Computed values

[rev-vdW-DF2] Hf(CH3)* dissociation to Hf* + CH3* on the Si-terminated (210) surface of HfSi, axes ordered b < c < a: transition-state Hf–C bond length for the bond being broken = 3.98 Å, magnitude of the imaginary frequency at the transition state in the rigid-slab approximation = 100 1/cm, net Bader charge on the adsorbate in the activated complex = -0.10 e, change in forward activation energy on including zero-point energy = -0.01 eV